Simulation summary

Compound & Symmetry & Theory & Bulk modulus [GPa] \\
\hline
O$_4$Sn$_3$Zn & Pmm2 & PBE+D3(BJ) & 32 \\
LiYHfZr & P3m1 & PET-OMat-S (machine-learned potential) & 41 \\